Calculated properties

WC run on Fe₄SnC₂Se [#187] finished: near-Fermi-level density of states (DOS, window half-width ≈ 0.2 eV) = 0.800 states/eV per atom, spin polarization near E_F = -37.53 %, maximum local spin moment = 1.867 μ_B